Calculated properties

Crystal	Method	Remark	Result
MgBr₂/CdI₂ vdW heterojunction	r2SCAN+rVV10 with HSE06 band edges	this method failed a lab check: barrier for holes	valence band discontinuity ΔEv (positive if higher in CdI₂) 1.39 eV
GeH/PbBi₂Te₄ vdW heterojunction	r2SCAN+rVV10 with HSE06 band edges	this method failed a lab check: barrier for holes	valence band discontinuity ΔEv (positive if higher in PbBi₂Te₄) -0.449 eV
MoSeTe/Bi₂Te₂S vdW heterojunction	r2SCAN+rVV10 with HSE06 band edges	unreliable, as it has next to no gap; this method failed a lab check: barrier for holes	valence band discontinuity ΔEv (positive if higher in Bi₂Te₂S) -0.614 eV
ScOBr on Mo0.25W0.75Se2	r2SCAN+rVV10 with HSE06 band edges	this method failed a lab check: barrier for holes	valence band discontinuity ΔEv (positive if higher in Mo₀.₂₅W₀.₇₅Se₂) 2.81 eV
Sb₂Te₃/MoTeS vdW heterojunction	r2SCAN+rVV10 with HSE06 band edges	this method failed a lab check: barrier for holes	valence band discontinuity ΔEv (positive if higher in MoTeS) -0.967 eV
PtS₂/MoTe₂ vdW heterojunction	r2SCAN+rVV10 with HSE06 band edges	this method failed a lab check: barrier for holes	valence band discontinuity ΔEv (positive if higher in MoTe₂) 1.67 eV
PtTeSe/SnSe₂ vdW heterojunction	r2SCAN+rVV10 with HSE06 band edges	this method failed a lab check: barrier for holes	valence band discontinuity ΔEv (positive if higher in SnSe₂) -0.880 eV
ZrSSe/MoₓW₁₋ₓTe₂ (x = 0.75) vdW heterojunction	r2SCAN+rVV10 with HSE06 band edges	unreliable, as it has next to no gap; this method failed a lab check: barrier for holes	valence band discontinuity ΔEv (positive if higher in Mo₀.₇₅W₀.₂₅Te₂) 1.16 eV
PtSTe/PtSeTe vdW heterojunction	r2SCAN+rVV10 with HSE06 band edges	this method failed a lab check: barrier for holes	valence band discontinuity ΔEv (positive if higher in PtSeTe) 0.149 eV
antimonene/GaSe vdW heterojunction	r2SCAN+rVV10 with HSE06 band edges	this method failed a lab check: barrier for holes	valence band discontinuity ΔEv (positive if higher in GaSe) -1.48 eV
PtSTe/BiBrTe vdW heterojunction	r2SCAN+rVV10 with HSE06 band edges	this method failed a lab check: barrier for holes	valence band discontinuity ΔEv (positive if higher in BiBrTe) -0.904 eV
LaOBr on HfNBr	r2SCAN+rVV10 with HSE06 band edges	this method failed a lab check: barrier for holes	valence band discontinuity ΔEv (positive if higher in HfNBr) 0.919 eV
MoSe2 on GaGeTe	r2SCAN+rVV10 with HSE06 band edges	this method failed a lab check: barrier for holes	valence band discontinuity ΔEv (positive if higher in GaGeTe) 0.253 eV
MgPSe₃/SnSb₂Te₄ vdW heterojunction	r2SCAN+rVV10 with HSE06 band edges	this method failed a lab check: barrier for holes	valence band discontinuity ΔEv (positive if higher in SnSb₂Te₄) 1.62 eV
PtS₂/WSi₂N₄ vdW heterojunction	r2SCAN+rVV10 with HSE06 band edges	this method failed a lab check: barrier for holes	valence band discontinuity ΔEv (positive if higher in WSi₂N₄) 1.20 eV
YOBr on GaS	r2SCAN+rVV10 with HSE06 band edges	this method failed a lab check: barrier for holes	valence band discontinuity ΔEv (positive if higher in GaS) 1.22 eV